Calculated properties

Within r2SCAN+rVV10, the reaction [C2F3O2]* + MoCl5 → Cl* + [C2F3O2]MoCl4 at a full inhibitor layer of CF3COOH (bound by CF3COOH + OH* → C2O2F3* + H2O; 3.4 per nm²), less one molecule per cell, on a-SiO2 (4.1 OH/nm²) (lateral cell area: 1.45 nm²) (remark: one patch of a glass that a learned potential made; the slab has a lower form) is found to have a partial charge of the reacting Si atom at the transition state from Bader analysis of 3.25 e, a partial charge of the reacting O atom at the transition state from Bader analysis of -1.23 e, a partial charge of the reacting Mo atom at the transition state from Bader analysis of 2.16 e and a partial charge of the reacting Cl atom at the transition state from Bader analysis of -0.64 e.
The reaction [C2F3O2]* + Hf(NMe2)4 → NMe2* + [C2F3O2]Hf(NMe2)3 (Hf(NMe2)4 = tetrakis(dimethylamido)hafnium) at a full inhibitor layer of CF3COOH (bound by CF3COOH + NH2* → C2O2F3* + NH3; 3.4 per nm²), less one molecule per cell, on amorphous Si3N4, surface groups: 4.3 NH2/nm² + 4.3 NH/nm² (lateral cell area: 1.16 nm²) was studied in r2SCAN+rVV10 (remark: an unconfirmed saddle; one patch of a glass that a learned potential made; the slab has a lower form), where its partial charge of the reacting Si atom at the transition state from Bader analysis equals 3.13 e, its partial charge of the reacting O atom at the transition state from Bader analysis equals -1.38 e, its partial charge of the reacting Hf atom at the transition state from Bader analysis equals 2.40 e and its partial charge of the reacting N atom at the transition state from Bader analysis equals -1.19 e.